Computed values

r2SCAN predicts that CoIrAl2O8 [Immm, no. 71] has a net magnetic moment of 0.16 μB/atom.

LDA gives a (100)-oriented TiFe2Al5 surface [I4/mmm, no. 139] (9.8-Å-thick slab) a net magnetic moment of 0.53 μB/atom.

PBEsol+SOC predicts that Rb2NiCl5 [I4mm, no. 107] has a net magnetic moment of 0.12 μB/atom.

r2SCAN gives a (11-20)-oriented IrCo2NiGa4 surface [R-3m, no. 166] (8.2-Å-thick slab) a net magnetic moment of 0.32 μB/atom.

r2SCAN gives Fe2CrMn [Immm] (remark: doubtful) a net magnetic moment of 1.35 μB/atom.

r2SCAN gives a (100)-oriented Rh4CoNi5 surface [C2/m, no. 12] (19.1-Å-thick slab) a net magnetic moment of 1.05 μB/atom.

PBEsol+SOC gives a (100)-oriented U2Co2Sn surface [P4/mbm, no. 127] (3.6-Å-thick slab) a net magnetic moment of 0.75 μB/atom.

HSE06 gives a (11-20)-oriented Ru5Co3 surface [P3m1, no. 156] (4.0-Å-thick slab) (remark: doubtful: the cells may be in different spin or electronic states, so their differences needn't come from the stated change) a net magnetic moment of 1.05 μB/atom.

PBEsol predicts that the (100) face of bismuth manganite (BiMnO3) [Pnma, no. 62] (5.6-Å-thick slab) has a net magnetic moment of 0.80 μB/atom.

r²SCAN+rVV10 gives a (100)-oriented TlCuBiCl6 surface [C2, no. 5] (13.8-Å-thick slab) a net magnetic moment of 0.11 μB/atom.

HSE06 predicts that Mn5Fe2Ni3 [Cmmm] has a net magnetic moment of 2.10 μB/atom.

r²SCAN+rVV10 gives a two-dimensional (2D) nanosheet of MnSbTe [P3m1, no. 156] (3L) a net magnetic moment of 0.98 μB/atom.

r2SCAN predicts that a (111)-oriented fcc nickel surface (6.0-Å-thick slab) has a net magnetic moment of 0.85 μB/atom.

v2-sregTM predicts that GdRuSi [P4/nmm, no. 129] has a net magnetic moment of 2.50 μB/atom. In experiments on it, the saturation moment per atom is 2.3 μB (CeFeSi type, 4 K, approximate, field-oriented free powder, magnetometry).

HSE06 gives a (110)-oriented CoPtCuAl5 surface [P4mm, no. 99] (8.0-Å-thick slab) a net magnetic moment of 0.14 μB/atom.

HSE06 predicts that a (10-10)-oriented BaRuV2O8 surface [P-3m1, no. 164] (14.3-Å-thick slab) has a net magnetic moment of 0.19 μB/atom.

r²SCAN+rVV10 predicts that the (001) surface of Co2Pd3Ni4 [C2/m] (11.0 Å film) has a net magnetic moment of 0.92 μB/atom.

GAM predicts that a (10-10)-oriented D019 Fe3Ga surface (13.2-Å-thick slab) has a net magnetic moment of 1.87 μB/atom.

r2SCAN predicts that a (110)-oriented FeCoNi surface [P4/mmm, no. 123] (3.5-Å-thick slab) has a net magnetic moment of 1.94 μB/atom.

r²SCAN+rVV10 predicts that a (101)-oriented Ti4IrCo surface [P4/mmm, no. 123] (11.5-Å-thick slab) has a net magnetic moment of 0.16 μB/atom.

HSE06 predicts that ScInMnSe3 [Cmcm, no. 63] (remark: not the ground state) has a net magnetic moment of 0.83 μB/atom.

PBEsol predicts that Rh6Ni5 [P-1, no. 2] (remark: doubtful) has a net magnetic moment of 0.18 μB/atom.

PBEsol gives the (001) surface of NaMoF6 [Fm-3m] (4.2 Å film) a net magnetic moment of 0.12 μB/atom.

r2SCAN gives a (001)-oriented V4CuTe8 surface [F-43m, no. 216] (5.4-Å-thick slab) a net magnetic moment of 0.46 μB/atom.

r2SCAN gives a (10-11)-oriented Co5Ge3 surface [P63/mcm, no. 193] (7.4-Å-thick slab) a net magnetic moment of 0.83 μB/atom.

r2SCAN predicts that a film with its surfaces parallel to the (110) planes of MnPt2Al (about 12 Å thick, with gallium in place of the outermost aluminum) has a net magnetic moment of 1.12 μB/atom.

r2SCAN predicts that a (001)-oriented RhNi3 surface [Pmmn, no. 59] (8.8-Å-thick slab) has a net magnetic moment of 0.92 μB/atom.

LDA predicts that NbMo2CrN2 [P4mm, no. 99] has a net magnetic moment of 0.26 μB/atom.

LDA gives a film with its surfaces parallel to the (100) planes of Mn3Ga2Al2 (ca. 8 Å thick, in the ordered crystal's own setting, outermost Al sites occupied by Sn) a net magnetic moment of 1.18 μB/atom.

HSE06 gives a (110)-oriented RuCo4Ni surface [Amm2, no. 38] (5.3-Å-thick slab) a net magnetic moment of 1.85 μB/atom.

r2SCAN predicts that Ni5Cu4 [I4/mmm, no. 139] (remark: doubtful) has a net magnetic moment of 0.28 μB/atom.

HSE06 gives potassium manganese fluoride (KMnF3) [P21/m, no. 11] (remark: not the ground state) a net magnetic moment of 1.00 μB/atom.